Compound & Space group & Method & Result \\
\hline
YWO4 & C2 & r2SCAN+U & rms displacement at 298 K (O, a) 0.077 Å; rms displacement at 298 K (O, b) 0.076 Å; rms displacement at 298 K (O, c) 0.078 Å \\
ThCr2Si2-type LaCo2Si2 & - & r²SCAN & rms displacement at 298 K (La, c) 0.076 Å; rms displacement at 298 K (La, perpendicular to c) 0.070 Å; rms displacement at 298 K (Co, c) 0.076 Å; rms displacement at 298 K (Co, perpendicular to c) 0.068 Å; rms displacement at 298 K (Si, c) 0.093 Å; rms displacement at 298 K (Si, perpendicular to c) 0.068 Å \\
MgFeCrO4 & P4122 & r2SCAN+U & rms displacement at 298 K (Mg, c) 0.070 Å; rms displacement at 298 K (Mg, perpendicular to c) 0.070 Å; rms displacement at 298 K (Fe, c) 0.067 Å; rms displacement at 298 K (Fe, perpendicular to c) 0.066 Å; rms displacement at 298 K (Cr, c) 0.057 Å; rms displacement at 298 K (Cr, perpendicular to c) 0.058 Å \\
Tl2CrO4 & C2/m & r²SCAN & rms displacement at 298 K (Tl, a) 0.184 Å; rms displacement at 298 K (Tl, b) 0.193 Å; rms displacement at 298 K (Tl, c) 0.185 Å; rms displacement at 298 K (Cr, a) 0.148 Å; rms displacement at 298 K (Cr, b) 0.138 Å; rms displacement at 298 K (Cr, c) 0.160 Å \\
Ba3SeF3 & R-3 & r2SCAN+rVV10 & rms displacement at 298 K (Ba, c) 0.102 Å; rms displacement at 298 K (Ba, perpendicular to c) 0.106 Å; rms displacement at 298 K (Se, c) 0.102 Å; rms displacement at 298 K (Se, perpendicular to c) 0.108 Å; rms displacement at 298 K (F, c) 0.120 Å; rms displacement at 298 K (F, perpendicular to c) 0.133 Å \\
SrLaCoO4 & I4mm & r2SCAN+U & rms displacement at 298 K (Sr, c) 0.061 Å; rms displacement at 298 K (Sr, perpendicular to c) 0.072 Å; rms displacement at 298 K (La, c) 0.057 Å; rms displacement at 298 K (La, perpendicular to c) 0.066 Å; rms displacement at 298 K (Co, c) 0.058 Å; rms displacement at 298 K (Co, perpendicular to c) 0.049 Å \\
Nb2S9 & P-1 & r2SCAN+rVV10 & rms displacement at 298 K (Nb, a) 0.106 Å; rms displacement at 298 K (Nb, b) 0.105 Å; rms displacement at 298 K (Nb, c) 0.110 Å; rms displacement at 298 K (S, a) 0.133 Å; rms displacement at 298 K (S, b) 0.133 Å; rms displacement at 298 K (S, c) 0.134 Å \\
CH4N3Rb (rubidium guanidinate) & Pnma & r2SCAN+rVV10 & rms displacement at 298 K (N, a) 0.165 Å; rms displacement at 298 K (N, b) 0.128 Å; rms displacement at 298 K (N, c) 0.157 Å; rms displacement at 298 K (H, a) 0.193 Å; rms displacement at 298 K (H, b) 0.170 Å; rms displacement at 298 K (H, c) 0.191 Å \\
CoHfF6 & R-3 & r2SCAN+U & rms displacement at 298 K (Co, c) 0.091 Å; rms displacement at 298 K (Co, perpendicular to c) 0.091 Å; rms displacement at 298 K (Hf, c) 0.084 Å; rms displacement at 298 K (Hf, perpendicular to c) 0.089 Å; rms displacement at 298 K (F, c) 0.137 Å; rms displacement at 298 K (F, perpendicular to c) 0.132 Å \\
BaSbF7 & P-1 & r²SCAN & rms displacement at 298 K (Ba, a) 0.104 Å; rms displacement at 298 K (Ba, b) 0.121 Å; rms displacement at 298 K (Ba, c) 0.118 Å; rms displacement at 298 K (Sb, a) 0.103 Å; rms displacement at 298 K (Sb, b) 0.106 Å; rms displacement at 298 K (Sb, c) 0.106 Å \\
Zr4CuP & P4/mcc & r²SCAN & rms displacement at 298 K (Zr, c) 0.074 Å; rms displacement at 298 K (Zr, perpendicular to c) 0.074 Å; rms displacement at 298 K (Cu, c) 0.086 Å; rms displacement at 298 K (Cu, perpendicular to c) 0.081 Å; rms displacement at 298 K (P, c) 0.097 Å; rms displacement at 298 K (P, perpendicular to c) 0.073 Å \\
K3VS4 (potassium tetrathiovanadate) & Pnma & r2SCAN+rVV10 & rms displacement at 298 K (S, a) 0.138 Å; rms displacement at 298 K (S, b) 0.161 Å; rms displacement at 298 K (S, c) 0.149 Å \\
BaMgSi & Pnma & r²SCAN & rms displacement at 298 K (Ba, a) 0.107 Å; rms displacement at 298 K (Ba, b) 0.108 Å; rms displacement at 298 K (Ba, c) 0.128 Å; rms displacement at 298 K (Mg, a) 0.113 Å; rms displacement at 298 K (Mg, b) 0.113 Å; rms displacement at 298 K (Mg, c) 0.129 Å \\
Ba2MgGa2As4 & C2/m & r2SCAN+rVV10 & rms displacement at 298 K (Ga, a) 0.107 Å; rms displacement at 298 K (Ga, b) 0.099 Å; rms displacement at 298 K (Ga, c) 0.114 Å; rms displacement at 298 K (As, a) 0.106 Å; rms displacement at 298 K (As, b) 0.099 Å; rms displacement at 298 K (As, c) 0.102 Å \\
SrVTeO6 & P-31c & r²SCAN & rms displacement at 298 K (O, c) 0.097 Å; rms displacement at 298 K (O, perpendicular to c) 0.093 Å \\
Y2Zr2N3 & C2/m & r²SCAN & rms displacement at 298 K (N, a) 0.069 Å; rms displacement at 298 K (N, b) 0.067 Å; rms displacement at 298 K (N, c) 0.067 Å \\
RbGaH2 & Pnma & r²SCAN & rms displacement at 298 K (Rb, a) 0.157 Å; rms displacement at 298 K (Rb, b) 0.153 Å; rms displacement at 298 K (Rb, c) 0.166 Å; rms displacement at 298 K (Ga, a) 0.138 Å; rms displacement at 298 K (Ga, b) 0.108 Å; rms displacement at 298 K (Ga, c) 0.136 Å \\
CuAl2AsSe2 & I-4m2 & r²SCAN & rms displacement at 298 K (Se, c) 0.091 Å; rms displacement at 298 K (Se, perpendicular to c) 0.094 Å \\
γ-In2Se3 & P61 & r2SCAN+rVV10 & rms displacement at 298 K (In, c) 0.144 Å; rms displacement at 298 K (In, perpendicular to c) 0.128 Å; rms displacement at 298 K (Se, c) 0.131 Å; rms displacement at 298 K (Se, perpendicular to c) 0.124 Å \\
Ca4ZnO5 & I4 & r²SCAN & rms displacement at 298 K (Ca, c) 0.074 Å; rms displacement at 298 K (Ca, perpendicular to c) 0.071 Å; rms displacement at 298 K (Zn, c) 0.090 Å; rms displacement at 298 K (Zn, perpendicular to c) 0.114 Å; rms displacement at 298 K (O, c) 0.083 Å; rms displacement at 298 K (O, perpendicular to c) 0.085 Å \\
Gd5In3O & I4/mcm & r²SCAN & rms displacement at 298 K (Gd, c) 0.107 Å; rms displacement at 298 K (Gd, perpendicular to c) 0.097 Å; rms displacement at 298 K (In, c) 0.102 Å; rms displacement at 298 K (In, perpendicular to c) 0.095 Å; rms displacement at 298 K (O, c) 0.091 Å; rms displacement at 298 K (O, perpendicular to c) 0.097 Å \\
Sr2ScAlO5 & Cmc21 & r²SCAN & rms displacement at 298 K (Al, a) 0.061 Å; rms displacement at 298 K (Al, b) 0.078 Å; rms displacement at 298 K (Al, c) 0.072 Å; rms displacement at 298 K (O, a) 0.074 Å; rms displacement at 298 K (O, b) 0.083 Å; rms displacement at 298 K (O, c) 0.083 Å \\
stannite Cu2MnGeTe4 & - & r2SCAN+rVV10 & rms displacement at 298 K (Te, c) 0.112 Å; rms displacement at 298 K (Te, perpendicular to c) 0.112 Å \\
Sr2MnMoO6 & P21/c & r2SCAN+U & rms displacement at 298 K (Sr, a) 0.090 Å; rms displacement at 298 K (Sr, b) 0.095 Å; rms displacement at 298 K (Sr, c) 0.091 Å; rms displacement at 298 K (Mn, a) 0.075 Å; rms displacement at 298 K (Mn, b) 0.075 Å; rms displacement at 298 K (Mn, c) 0.077 Å \\
LaCrSeO6 & P-31c & r2SCAN+U & rms displacement at 298 K (La, c) 0.063 Å; rms displacement at 298 K (La, perpendicular to c) 0.084 Å; rms displacement at 298 K (Cr, c) 0.074 Å; rms displacement at 298 K (Cr, perpendicular to c) 0.059 Å; rms displacement at 298 K (Se, c) 0.065 Å; rms displacement at 298 K (Se, perpendicular to c) 0.058 Å \\
monazite-type yttrium phosphate & - & r²SCAN & rms displacement at 298 K (Y, a) 0.072 Å; rms displacement at 298 K (Y, b) 0.065 Å; rms displacement at 298 K (Y, c) 0.070 Å; rms displacement at 298 K (P, a) 0.059 Å; rms displacement at 298 K (P, b) 0.062 Å; rms displacement at 298 K (P, c) 0.062 Å \\
SrAl2P2 & P63/mmc & r²SCAN & rms displacement at 298 K (Sr, c) 0.093 Å; rms displacement at 298 K (Sr, perpendicular to c) 0.084 Å; rms displacement at 298 K (Al, c) 0.082 Å; rms displacement at 298 K (Al, perpendicular to c) 0.090 Å; rms displacement at 298 K (P, c) 0.088 Å; rms displacement at 298 K (P, perpendicular to c) 0.079 Å \\
Ba2YInS5 & Cmc21 & r2SCAN+rVV10 & rms displacement at 298 K (Ba, a) 0.092 Å; rms displacement at 298 K (Ba, b) 0.105 Å; rms displacement at 298 K (Ba, c) 0.107 Å; rms displacement at 298 K (Y, a) 0.085 Å; rms displacement at 298 K (Y, b) 0.097 Å; rms displacement at 298 K (Y, c) 0.095 Å \\
Mg2HgCdS4 & I-42m & r²SCAN & rms displacement at 298 K (S, c) 0.113 Å; rms displacement at 298 K (S, perpendicular to c) 0.113 Å \\
NbP4O12 & C2/c & r²SCAN & rms displacement at 298 K (O, a) 0.113 Å; rms displacement at 298 K (O, b) 0.113 Å; rms displacement at 298 K (O, c) 0.117 Å \\
Mg15ZnO16 & P4/mmm & r²SCAN & rms displacement at 298 K (Mg, c) 0.063 Å; rms displacement at 298 K (Mg, perpendicular to c) 0.063 Å; rms displacement at 298 K (Zn, c) 0.067 Å; rms displacement at 298 K (Zn, perpendicular to c) 0.066 Å; rms displacement at 298 K (O, c) 0.063 Å; rms displacement at 298 K (O, perpendicular to c) 0.063 Å \\
Zn(NO3)2·2H2O & P21/c & r2SCAN+rVV10 & rms displacement at 298 K (H, a) 0.192 Å; rms displacement at 298 K (H, b) 0.191 Å; rms displacement at 298 K (H, c) 0.211 Å; rms displacement at 298 K (O, a) 0.118 Å; rms displacement at 298 K (O, b) 0.146 Å; rms displacement at 298 K (O, c) 0.128 Å \\